DFT results

1. thallium selenite in C2/m, monoclinic: r2SCAN+rVV10 valence band DOS mass 1.8 m_0, effective density of states at the valence band edge at 300 K 6.2e+19 cm⁻³, energy separation ΔE to the next valence band 0.31 eV
2. NbCo2B4 in Immm: r²SCAN mean imaginary dielectric constant ε₂ due to interband transitions at wavelengths of 800 to 2500 nm 28
3. C16H9F4IN4O in P-1: r2SCAN+rVV10 E_form -0.19 eV/atom
4. CaMg4Zn2 in Cmmm, orthorhombic: r²SCAN cell volume per atom 22.4 Å³/atom
5. ZnAs in Imm2: r²SCAN Zn-3d N(EF) per eV per Zn atom 0.018, As-4s N(EF) per eV per As atom 0.017, As-4p N(EF) per eV per As atom 0.44
6. Rb3YbV2O8 in P-3m1, trigonal: r²SCAN distance to the convex hull 0.0 meV per atom, cohesive energy of the solid 5.31 eV/atom, theoretical density 4.54 g cm⁻³, ΔHf (incl. SOC) -2.725 eV/atom
7. SrPuNi2P2 in P-3m1, trigonal: r²SCAN abs(m_spin) on Pu (SOC) 4.38 μB, abs(m_spin) on Ni (SOC) 0.16 μB, spin contribution to the total magnetic moment with SOC 4.43 μB per formula unit
8. BaRhAs in P213, cubic: r2SCAN+rVV10 shear modulus G 24.6 GPa, Young's modulus E 67.0 GPa, Poisson's ratio 0.36, theoretical density 7.09 g cm⁻³, hydrostatic bulk modulus 80.5 GPa, A^U 0.42